Relaxed structures from a DFT study of these cases:
- a Ga dangling bond (backed by three N) with Mg in place of the Ga near the interface of SiO2 on the polar faces of Al0.25Ga0.75N
- a Ga dangling bond (backed by three N) near the interface of SiO2 on the polar faces of Al0.25Ga0.75N

They can include metastable forms and reference structures, such as a clean host or a free molecule. Learned potentials proposed many of the starting structures, and made any amorphous part.

A periodic cell (Al20Ga58H5MgN75O73Si33, charge +1, net moment 1 μB), relaxed in r2SCAN:
265
Lattice="11.4786 0 0 -0.4415 11.4701 0 0.8757 -0.6175 24.9292" pbc="T T T"
N 8.45 7.199 0.509
N 2.249 8.867 0.465
N 4.568 11.094 0.585
N 9.359 4.182 0.701
N 3.246 5.745 0.738
N 0.115 6.473 0.72
N 5.377 7.959 0.702
N 6.193 4.92 0.758
N 7.736 10.346 0.84
N 1.841 0.451 0.857
N 10.327 1.157 0.937
N 7.179 1.932 0.871
N 0.989 3.425 0.859
N 10.711 9.593 0.853
N 4.087 2.722 0.956
Ga 10.25 7.74 1.243
Ga 4.048 9.328 1.222
Ga 6.745 0.11 1.338
Ga 3.697 0.878 1.32
Ga 7.984 5.428 1.265
Ga 1.873 7.059 1.284
Ga 7.174 8.54 1.315
Al 1.008 10.102 1.289
Ga 8.968 2.418 1.413
Ga 2.741 4.001 1.439
Ga 11.109 4.727 1.353
Al 4.972 6.2 1.389
Al 9.436 10.881 1.437
Al 0.549 1.686 1.456
Ga 5.862 3.196 1.506
N 10.236 7.748 3.227
N 4.061 9.254 3.233
N 1.06 10.018 3.211
N 6.73 0.117 3.295
N 3.681 0.889 3.298
N 0.585 1.679 3.325
N 11.13 4.72 3.303
N 7.992 5.474 3.258
N 4.96 6.246 3.293
N 1.93 7.042 3.276
N 7.115 8.512 3.266
N 9.4 10.826 3.314
N 8.933 2.436 3.36
N 5.864 3.235 3.424
N 2.766 4.029 3.377
Ga 1.902 0.364 3.883
Ga 10.286 1.156 3.93
Ga 9.354 4.239 3.936
Al 6.274 5.007 3.929
Al 3.218 5.779 3.928
Ga 0.126 6.509 3.893
Ga 8.472 7.25 3.891
Al 5.379 8.014 3.873
Al 2.337 8.789 3.893
Ga 10.738 9.533 3.861
Ga 7.615 10.304 3.91
Ga 4.532 11.05 3.91
Ga 7.168 1.9 3.961
Ga 4.076 2.688 3.958
Ga 0.991 3.467 3.96
N 1.89 0.378 5.836
N 6.28 5.008 5.832
N 3.189 5.787 5.843
N 8.482 7.274 5.847
N 5.369 8.046 5.793
N 2.358 8.765 5.834
N 10.73 9.543 5.814
N 10.287 1.149 5.872
N 7.153 1.866 5.902
N 4.071 2.686 5.913
N 0.963 3.48 5.899
N 9.41 4.244 5.894
N 0.153 6.476 5.882
N 7.578 10.34 5.872
N 4.559 11.036 5.882
Ga 10.261 7.769 6.444
Al 4.102 9.285 6.447
Ga 1.009 10.066 6.446
Ga 9.386 10.817 6.431
Al 6.722 0.118 6.477
Ga 3.66 0.863 6.46
Ga 0.577 1.67 6.492
Ga 8.941 2.424 6.454
Ga 5.87 3.216 6.477
Ga 2.737 3.998 6.49
Al 11.153 4.72 6.485
Ga 8.041 5.493 6.512
Ga 4.961 6.27 6.533
Al 1.891 7.009 6.463
Ga 7.135 8.534 6.484
N 6.715 0.14 8.379
N 3.635 0.906 8.423
N 0.615 1.64 8.45
N 8.935 2.405 8.38
N 5.845 3.253 8.439
N 11.167 4.683 8.385
N 1.899 6.987 8.396
N 10.229 7.794 8.393
N 4.142 9.263 8.363
N 1.012 10.136 8.425
N 9.389 10.811 8.37
N 2.781 3.953 8.45
N 8.001 5.468 8.47
N 7.093 8.507 8.452
N 5.008 6.259 8.553
Al 4.094 2.696 8.871
Ga 0.062 6.495 8.945
Ga 2.348 8.816 8.901
Al 1.915 0.418 9.016
Ga 10.275 1.137 8.973
Ga 7.171 1.931 9.03
Ga 9.378 4.183 8.999
Ga 10.704 9.563 9.024
Ga 7.612 10.311 8.979
Ga 4.524 11.067 9.024
Al 6.296 4.969 9.139
Ga 8.47 7.267 9.086
Al 5.384 8.038 9.145
Ga 1.037 3.43 9.164
Ga 3.234 5.686 9.165
N 4.228 2.606 10.711
N 10.267 1.144 10.883
N 9.38 4.111 10.918
N 11.569 6.537 10.882
N 2.307 8.803 10.853
N 7.643 10.318 10.896
N 1.937 0.442 10.985
N 7.221 1.928 10.999
N 8.495 7.269 11.03
N 10.729 9.598 11.024
N 4.498 11.039 11.022
N 0.982 3.366 11.13
N 6.312 4.949 11.115
Al 1.82 7.071 11.122
N 5.318 8.117 11.118
N 3.129 5.82 11.192
Ga 1.041 10.11 11.385
Ga 6.753 0.12 11.523
Ga 3.74 0.971 11.508
Ga 11.115 4.715 11.468
Ga 9.369 10.863 11.514
Al 0.51 1.605 11.567
Al 8.993 2.379 11.565
Ga 5.834 3.121 11.646
Ga 8.163 5.45 11.661
Ga 4.953 6.264 11.748
Ga 10.262 7.781 11.749
Ga 7.177 8.565 11.651
Al 3.925 9.347 11.703
Mg 2.124 4.538 12.61
O 4.983 2.052 13.089
O 11.716 1.026 13.19
O 2.946 9.59 13.219
O 6.929 -0.099 13.294
O 9.275 2.143 13.264
O 11.724 5.111 13.252
O 9.066 5.371 13.257
H 10.535 7.903 13.254
O 7.569 8.9 13.409
O 5.162 6.083 13.563
O 9.104 11.041 13.66
Si 10.284 1.087 13.942
Si 7.537 10.387 14.004
Si 10.365 5.249 14.181
O 3.071 4.872 14.581
Si 5.276 2.137 14.711
O 3.198 7.441 14.709
O 6.471 3.267 14.82
Si 4.198 6.179 14.83
Si 3.151 9.066 14.76
O 10.367 3.944 15.12
O 4.606 9.651 15.109
O 10.32 6.494 15.23
O 3.856 2.563 15.385
O 5.614 0.79 15.508
O 10.617 1.394 15.496
O 1.269 3.045 15.629
O 7.068 10.431 15.554
Si 2.753 3.672 15.715
O 7.915 5.472 15.824
O 2.008 9.417 15.858
Si 5.503 10.727 15.912
Si 11.157 2.857 15.987
Si 7.261 3.967 16.073
O 5.017 6.255 16.246
Si 9.09 6.576 16.278
O 8.748 8.166 16.507
O 8.311 2.917 16.7
O 11.014 9.573 16.668
O 2.945 4.383 17.108
O 6.097 4.138 17.198
Si 1.062 9.292 17.188
Si 9.558 9.306 17.362
O 5.106 10.444 17.434
O 10.759 3.04 17.55
Si 5.684 5.638 17.645
O 8.674 10.645 17.648
O 9.583 6.082 17.737
O 1.137 7.84 17.959
Si 9.204 2.901 18.07
O 1.541 10.444 18.242
O 7.026 6.226 18.396
Si 3.202 4.675 18.671
O 4.523 5.613 18.757
O 9.049 1.516 18.851
Si 8.517 5.711 18.903
O 9.947 8.826 18.865
Si 8.58 -0.018 18.978
O 8.665 4.094 19.04
Si 5.071 10.921 18.975
O 4.549 0.749 19.096
O 7.01 -0.054 19.25
O 1.929 5.514 19.162
O 3.481 3.278 19.388
Si 1.432 7.04 19.369
Si 1.778 -0.422 19.747
O 2.137 1.149 19.88
O 4.596 9.634 19.86
Si 3.64 1.783 19.96
O 2.635 7.838 20.082
Si 10.04 9.768 20.198
O 11.299 10.764 20.186
O 8.95 6.432 20.274
O 11.612 6.835 20.332
O 8.767 10.738 20.287
Si 3.358 9.107 20.775
O 2.295 10.323 20.821
Si 10.206 7.071 21.088
O 10.08 8.662 21.349
O 4.353 1.963 21.398
O 5.717 -0.226 22.076
O 3.66 8.673 22.312
Si 5.2 1.215 22.553
O 10.075 6.431 22.598
O 6.142 8.666 23.177
O 6.413 1.964 23.336
O 5.297 4.192 23.254
O 11.458 4.281 23.306
O 2.715 4.739 23.348
O 1.516 7.347 23.256
O 10.138 1.938 23.397
O 8.742 4.134 23.401
O 7.363 6.275 23.412
O 1.488 0.91 23.496
Ga 5.966 10.409 23.515
O 8.157 -0.542 23.565
O 4.656 6.627 23.557
O 8.723 8.341 23.565
Si 2.66 8.412 23.579
O 10.293 10.373 23.613
O 4.057 0.748 23.685
Ga 6.978 3.739 23.731
Ga 1.149 5.601 23.692
Si 8.922 6.754 23.696
O 1.976 9.903 23.664
Si 10.17 3.483 23.812
Ga 11.227 0.616 23.882
Si 4.163 5.101 23.865
Si 6.119 7.263 23.852
Si 2.675 -0.009 24.019
Si 8.82 9.874 23.993
H 8.024 1.293 24.774
H 1.893 2.803 24.762
H 11.53 9.065 24.76
H 5.044 2.145 24.87

A periodic cell (Al20Ga58H5MgN75O73Si33, charge +1, net moment 1 μB), relaxed in r2SCAN:
265
Lattice="11.4786 0 0 -0.4415 11.4701 0 0.8757 -0.6175 24.9292" pbc="T T T"
N 8.491 7.183 0.489
N 2.293 8.841 0.454
N 4.621 11.069 0.591
N 9.4 4.161 0.696
N 3.291 5.72 0.735
N 0.158 6.449 0.72
N 5.418 7.937 0.697
N 6.237 4.899 0.757
N 10.755 9.57 0.85
N 7.783 10.326 0.839
N 1.877 0.417 0.872
N 10.372 1.137 0.937
N 7.223 1.909 0.876
N 1.032 3.398 0.86
N 4.133 2.703 0.963
Ga 10.29 7.718 1.234
Ga 4.091 9.307 1.22
Ga 3.744 0.854 1.312
Ga 11.152 4.703 1.349
Ga 8.028 5.413 1.257
Ga 1.918 7.037 1.277
Ga 7.217 8.52 1.308
Al 1.052 10.07 1.291
Ga 6.791 0.088 1.351
Ga 9.012 2.396 1.413
Ga 2.784 3.979 1.439
Al 5.017 6.179 1.387
Al 9.483 10.859 1.438
Al 0.592 1.66 1.464
Ga 5.909 3.176 1.51
N 10.276 7.732 3.22
N 4.108 9.239 3.232
N 1.104 9.996 3.212
N 6.777 0.1 3.309
N 3.728 0.868 3.293
N 0.629 1.655 3.332
N 11.173 4.701 3.299
N 8.036 5.461 3.254
N 5.008 6.229 3.292
N 1.974 7.025 3.269
N 7.161 8.496 3.263
N 9.445 10.805 3.315
N 8.976 2.416 3.362
N 5.911 3.218 3.426
N 2.81 4.009 3.375
Ga 1.954 0.342 3.883
Ga 10.327 1.134 3.931
Ga 9.394 4.223 3.929
Al 6.321 4.988 3.931
Al 3.264 5.761 3.917
Ga 0.166 6.495 3.879
Ga 8.518 7.235 3.894
Al 5.426 8 3.869
Al 2.385 8.772 3.888
Ga 10.783 9.513 3.864
Ga 7.663 10.285 3.916
Ga 4.574 11.036 3.921
Ga 7.211 1.886 3.974
Ga 4.123 2.666 3.953
Ga 1.033 3.447 3.954
N 1.948 0.36 5.837
N 6.33 4.989 5.837
N 3.237 5.771 5.828
N 5.42 8.042 5.789
N 2.409 8.754 5.823
N 10.779 9.528 5.818
N 10.325 1.127 5.873
N 7.195 1.858 5.919
N 4.118 2.669 5.9
N 1.001 3.461 5.892
N 9.451 4.232 5.885
N 0.192 6.468 5.864
N 8.53 7.263 5.856
N 7.628 10.325 5.881
N 4.601 11.031 5.898
Al 1.933 6.998 6.433
Al 4.147 9.275 6.449
Ga 1.06 10.049 6.45
Ga 9.436 10.795 6.447
Al 6.771 0.104 6.483
Ga 3.706 0.867 6.495
Ga 0.622 1.639 6.471
Ga 8.989 2.415 6.453
Ga 5.896 3.203 6.502
Ga 2.787 3.976 6.466
Al 11.193 4.715 6.458
Ga 8.089 5.482 6.517
Ga 5.012 6.264 6.511
Ga 10.31 7.759 6.46
Ga 7.182 8.523 6.494
N 1.938 6.978 8.345
N 6.773 0.124 8.385
N 0.657 1.599 8.425
N 8.994 2.405 8.38
N 2.811 3.938 8.414
N 11.204 4.687 8.355
N 10.286 7.789 8.418
N 4.19 9.254 8.37
N 1.071 10.115 8.421
N 9.447 10.784 8.394
N 3.68 0.921 8.47
N 5.866 3.246 8.475
N 8.056 5.465 8.481
N 5.064 6.263 8.522
N 7.144 8.5 8.472
Ga 0.128 6.487 8.948
Ga 2.389 8.786 8.905
Al 1.959 0.384 9.042
Ga 10.321 1.118 8.968
Ga 7.225 1.924 9.008
Al 4.11 2.718 9.008
Ga 1.052 3.407 9.034
Ga 9.437 4.183 9.012
Ga 7.668 10.3 9.002
Ga 4.573 11.065 9.02
Al 6.341 4.975 9.124
Ga 3.273 5.692 9.076
Ga 8.526 7.265 9.109
Al 5.432 8.032 9.139
Ga 10.788 9.555 9.073
N 2.373 8.734 10.839
N 10.315 1.122 10.882
N 4.076 2.794 10.86
N 9.482 4.119 10.934
N 0.168 6.527 10.888
N 7.7 10.312 10.931
N 1.994 0.395 10.999
N 7.302 1.926 10.962
N 0.862 3.262 10.999
N 3.224 5.797 11.043
N 4.546 11.048 11.016
N 6.359 4.962 11.097
N 8.55 7.277 11.064
N 10.836 9.597 11.087
Al 1.899 7.003 11.163
N 5.367 8.12 11.168
Ga 3.801 1.026 11.441
Ga 6.802 0.136 11.522
Ga 5.889 3.085 11.532
Ga 9.434 10.836 11.542
Al 0.55 1.466 11.598
Al 9.057 2.382 11.563
Ga 11.22 4.75 11.553
Ga 1.188 10.06 11.581
Ga 8.203 5.44 11.662
Ga 5.002 6.276 11.708
Ga 7.237 8.577 11.707
Al 3.946 9.37 11.656
Ga 10.343 7.777 11.76
Mg 3.307 4.159 12.287
O 5.114 2.042 13.012
O 2.664 9.764 13.1
O 11.71 0.909 13.219
O 6.925 0.006 13.3
O 9.335 2.139 13.256
O 11.481 5.094 13.313
H 10.538 7.858 13.278
O 8.781 5.267 13.364
O 4.581 5.574 13.463
O 7.436 8.956 13.495
O 9.053 11.034 13.755
Si 10.279 1.059 13.981
Si 7.451 10.46 14.066
Si 10.147 5.218 14.215
O 3.417 7.672 14.421
Si 5.179 2.328 14.61
Si 3.034 9.237 14.637
O 3.648 2.933 14.844
O 6.388 3.415 14.782
Si 4.005 6.227 14.875
O 4.396 10.04 14.885
O 10.168 3.977 15.244
O 2.708 5.283 15.215
O 10.145 6.526 15.198
O 10.58 1.415 15.525
O 5.397 1.062 15.574
O 6.866 10.596 15.586
O 1.119 3.137 15.732
Si 2.598 3.762 15.797
O 1.929 9.38 15.801
O 7.774 5.558 15.87
Si 5.296 10.966 15.86
Si 11.019 2.898 16.057
Si 7.156 4.041 16.076
O 4.989 6.393 16.183
Si 8.966 6.646 16.285
O 8.646 8.245 16.488
O 10.954 9.6 16.616
O 8.156 2.954 16.723
Si 0.992 9.312 17.149
O 5.969 4.209 17.171
O 3.083 3.752 17.305
Si 9.502 9.362 17.324
O 4.797 10.569 17.331
O 10.596 3.019 17.622
Si 5.578 5.715 17.604
O 8.667 10.73 17.601
O 9.459 6.152 17.744
O 1.069 7.862 17.906
Si 9.031 2.928 18.105
O 1.479 10.474 18.192
O 6.894 6.29 18.415
Si 3.143 4.568 18.698
O 4.369 5.634 18.659
O 9.886 8.86 18.819
Si 8.479 -0.022 18.941
O 8.817 1.551 18.894
O 1.815 5.464 18.904
Si 8.393 5.772 18.908
Si 4.919 10.95 18.903
O 8.515 4.152 19.049
O 6.911 -0.21 19.109
O 4.538 0.859 19.143
Si 1.366 6.983 19.264
Si 1.7 -0.424 19.717
O 3.407 3.387 19.745
O 4.424 9.66 19.768
O 2.127 1.123 19.925
O 2.589 7.722 20.019
Si 3.6 1.816 20.073
O 11.192 10.847 20.098
O 11.553 6.784 20.243
Si 9.973 9.797 20.154
O 8.668 10.728 20.249
O 8.865 6.489 20.271
Si 3.247 9.036 20.706
O 2.117 10.191 20.781
Si 10.175 7.08 21.039
O 10.097 8.681 21.294
O 4.321 1.898 21.509
O 5.777 -0.255 22.075
O 3.632 8.621 22.231
O 10.08 6.431 22.548
Si 5.245 1.163 22.595
O 5.343 4.176 23.248
O 6.142 8.641 23.168
O 11.48 4.281 23.294
O 1.535 7.32 23.257
O 6.451 1.934 23.365
O 10.2 1.918 23.391
O 8.777 4.103 23.393
O 2.751 4.707 23.352
O 7.394 6.258 23.404
O 1.553 0.883 23.501
Ga 6.019 10.383 23.52
O 8.205 -0.56 23.562
O 4.68 6.606 23.551
O 8.748 8.333 23.55
Si 2.694 8.377 23.554
O 10.343 10.354 23.611
O 4.136 0.662 23.746
Ga 7.017 3.714 23.735
Ga 1.189 5.575 23.693
Si 8.953 6.745 23.674
O 2.024 9.871 23.662
Si 10.208 3.463 23.806
Si 6.146 7.24 23.847
Ga 11.286 0.596 23.883
Si 4.202 5.074 23.861
Si 2.723 -0.05 24.04
Si 8.869 9.86 23.992
H 8.063 1.266 24.779
H 1.939 2.773 24.764
H 11.577 9.044 24.757
H 5.097 2.131 24.878

A periodic cell (Al20Ga58H5MgN75O73Si33, charge +1, net moment 1 μB), relaxed in r2SCAN:
265
Lattice="11.4786 0 0 -0.4415 11.4701 0 0.8757 -0.6175 24.9292" pbc="T T T"
N 2.296 8.833 0.446
N 8.493 7.173 0.49
N 4.62 11.061 0.589
N 9.403 4.152 0.69
N 6.24 4.892 0.75
N 3.294 5.71 0.728
N 0.159 6.44 0.71
N 5.419 7.928 0.688
N 10.753 9.561 0.847
N 7.783 10.32 0.842
N 1.881 0.412 0.865
N 10.373 1.127 0.932
N 7.224 1.901 0.869
N 1.033 3.39 0.855
N 4.131 2.691 0.951
Ga 10.292 7.709 1.234
Ga 4.091 9.295 1.218
Ga 3.742 0.844 1.318
Ga 11.154 4.695 1.347
Ga 8.034 5.404 1.259
Ga 1.917 7.028 1.273
Ga 7.219 8.511 1.307
Al 1.051 10.062 1.284
Ga 6.793 0.08 1.352
Ga 9.014 2.388 1.41
Ga 2.783 3.969 1.436
Al 5.018 6.172 1.383
Al 9.484 10.851 1.439
Al 0.592 1.653 1.461
Ga 5.908 3.166 1.501
N 8.038 5.448 3.249
N 10.278 7.72 3.217
N 4.108 9.226 3.223
N 1.104 9.984 3.203
N 6.777 0.087 3.304
N 3.728 0.856 3.291
N 0.629 1.645 3.327
N 11.174 4.689 3.294
N 5.008 6.217 3.284
N 1.975 7.012 3.263
N 7.162 8.483 3.259
N 9.447 10.795 3.314
N 8.977 2.405 3.356
N 5.91 3.205 3.415
N 2.81 3.996 3.369
Ga 1.95 0.329 3.881
Ga 10.328 1.123 3.934
Ga 9.397 4.21 3.93
Al 6.322 4.976 3.924
Al 3.264 5.747 3.917
Ga 0.167 6.481 3.88
Ga 8.519 7.223 3.894
Al 5.427 7.988 3.867
Al 2.385 8.76 3.884
Ga 10.785 9.501 3.863
Ga 7.664 10.272 3.916
Ga 4.575 11.02 3.918
Ga 7.212 1.873 3.969
Ga 4.122 2.655 3.954
Ga 1.035 3.436 3.957
N 1.941 0.344 5.829
N 6.331 4.975 5.823
N 3.237 5.755 5.824
N 5.42 8.027 5.782
N 2.409 8.74 5.814
N 10.779 9.513 5.815
N 10.325 1.114 5.873
N 7.197 1.84 5.908
N 4.117 2.654 5.898
N 1.002 3.447 5.893
N 9.45 4.216 5.882
N 0.191 6.452 5.861
N 8.53 7.248 5.853
N 7.628 10.31 5.877
N 4.603 11.01 5.888
Al 1.933 6.985 6.429
Ga 9.436 10.78 6.45
Al 6.77 0.087 6.483
Ga 3.704 0.842 6.481
Ga 0.622 1.627 6.482
Ga 8.986 2.401 6.459
Ga 5.903 3.188 6.49
Ga 2.785 3.963 6.482
Al 11.191 4.699 6.467
Ga 8.086 5.466 6.515
Ga 5.015 6.249 6.507
Ga 10.311 7.745 6.462
Ga 7.181 8.507 6.495
Al 4.146 9.256 6.45
Ga 1.06 10.033 6.454
N 1.938 6.965 8.335
N 6.772 0.105 8.384
N 3.679 0.882 8.438
N 0.656 1.58 8.429
N 8.989 2.387 8.384
N 5.88 3.226 8.446
N 2.818 3.923 8.43
N 11.197 4.668 8.361
N 10.288 7.773 8.417
N 4.189 9.23 8.367
N 1.071 10.097 8.42
N 9.447 10.766 8.391
N 8.048 5.447 8.474
N 5.072 6.247 8.506
N 7.145 8.481 8.467
Ga 2.388 8.769 8.917
Al 1.962 0.367 9.049
Ga 10.319 1.099 8.982
Ga 7.219 1.905 9.025
Al 4.135 2.668 8.958
Ga 9.426 4.169 9.023
Ga 0.134 6.467 8.954
Ga 7.67 10.282 9.007
Ga 4.571 11.038 9.023
Ga 1.037 3.382 9.083
Al 6.331 4.949 9.131
Ga 3.287 5.7 9.063
Ga 8.528 7.245 9.107
Ga 10.791 9.54 9.083
Al 5.433 8.01 9.154
N 4.143 2.689 10.789
N 10.296 1.102 10.886
N 9.443 4.104 10.943
N 0.166 6.498 10.885
N 2.364 8.719 10.85
N 7.702 10.286 10.928
N 1.991 0.391 10.997
N 7.282 1.905 10.975
N 0.949 3.282 11.035
N 3.236 5.804 11.048
N 4.549 11.01 11.015
N 6.335 4.93 11.094
N 8.547 7.25 11.056
N 10.836 9.581 11.089
Al 1.89 6.991 11.194
N 5.365 8.093 11.15
Ga 6.797 0.112 11.527
Ga 3.813 0.981 11.474
Ga 11.208 4.679 11.534
Al 0.539 1.524 11.571
Al 9.031 2.36 11.574
Ga 5.849 3.069 11.573
Mg 2.776 3.924 11.593
Ga 1.187 10.065 11.595
Ga 9.433 10.822 11.556
Ga 8.154 5.423 11.663
Ga 7.22 8.55 11.702
Al 3.949 9.338 11.66
Ga 4.994 6.24 11.789
Ga 10.342 7.748 11.752
O 5.104 1.978 13.029
O 2.66 9.765 13.105
O 11.719 0.923 13.19
O 6.948 -0.053 13.298
O 9.333 2.132 13.264
O 11.421 5.119 13.283
H 10.523 7.857 13.271
O 8.73 5.224 13.366
O 7.512 8.92 13.475
O 4.998 5.987 13.611
O 9.084 11.03 13.755
Si 10.305 1.067 13.976
Si 7.493 10.417 14.06
Si 10.115 5.222 14.209
Si 5.197 2.276 14.634
O 3.294 7.696 14.558
Si 3.002 9.277 14.669
O 6.372 3.412 14.785
Si 4.122 6.339 14.92
O 4.393 10.045 14.893
O 3.681 2.756 15.004
O 2.931 5.221 15.092
O 10.163 3.995 15.245
O 10.094 6.549 15.166
O 10.632 1.445 15.511
O 5.542 1.027 15.586
O 6.902 10.504 15.576
O 1.148 3.227 15.701
Si 2.673 3.767 15.774
O 1.892 9.515 15.816
O 7.751 5.581 15.867
Si 5.347 10.923 15.861
Si 11.062 2.936 16.038
Si 7.124 4.065 16.075
O 4.984 6.528 16.317
Si 8.938 6.665 16.282
O 8.629 8.263 16.505
O 10.919 9.641 16.637
O 8.143 2.997 16.734
O 5.939 4.262 17.166
Si 0.965 9.374 17.159
O 3.055 3.855 17.313
Si 9.47 9.385 17.344
O 4.853 10.542 17.342
O 10.618 3.048 17.6
O 8.619 10.742 17.621
Si 5.577 5.76 17.663
O 9.46 6.169 17.733
O 1.064 7.915 17.903
Si 9.055 2.957 18.089
O 1.436 10.517 18.23
O 6.914 6.3 18.46
Si 3.137 4.616 18.721
O 4.395 5.643 18.75
O 9.865 8.891 18.84
O 8.86 1.579 18.886
O 1.819 5.524 18.936
Si 8.416 5.782 18.916
Si 4.915 10.992 18.895
Si 8.463 0.024 18.954
O 6.887 -0.092 19.142
O 4.474 0.873 19.095
O 8.554 4.167 19.06
Si 1.37 7.045 19.266
Si 1.672 -0.392 19.754
O 3.37 3.407 19.75
O 4.439 9.717 19.797
O 2.085 1.158 19.954
Si 3.567 1.836 20.049
O 2.594 7.788 20.014
Si 9.942 9.824 20.178
O 11.173 10.86 20.162
O 8.891 6.494 20.281
O 11.566 6.859 20.259
O 8.639 10.759 20.263
Si 3.254 9.087 20.715
O 2.126 10.245 20.809
Si 10.181 7.11 21.05
O 10.049 8.704 21.318
O 4.324 1.887 21.475
O 5.823 -0.241 22.077
O 3.638 8.655 22.241
Si 5.231 1.165 22.573
O 10.1 6.448 22.56
O 5.347 4.163 23.24
O 1.551 7.306 23.241
O 6.137 8.634 23.161
O 6.431 1.953 23.343
O 11.487 4.266 23.285
O 2.753 4.69 23.349
O 10.194 1.907 23.39
O 8.791 4.104 23.379
O 7.398 6.243 23.4
O 1.55 0.88 23.498
O 4.691 6.587 23.532
Ga 6.017 10.37 23.537
O 8.202 -0.565 23.567
O 8.727 8.323 23.566
Si 2.691 8.377 23.55
O 10.339 10.344 23.612
O 4.133 0.636 23.713
Ga 7.034 3.746 23.732
Ga 1.19 5.566 23.683
Si 8.959 6.738 23.677
O 1.998 9.86 23.672
Si 10.215 3.454 23.8
Si 6.151 7.232 23.84
Ga 11.283 0.586 23.879
Si 4.2 5.064 23.858
Si 2.714 -0.06 24.033
Si 8.866 9.852 23.996
H 8.076 1.254 24.773
H 1.937 2.764 24.758
H 11.573 9.036 24.755
H 5.09 2.117 24.867
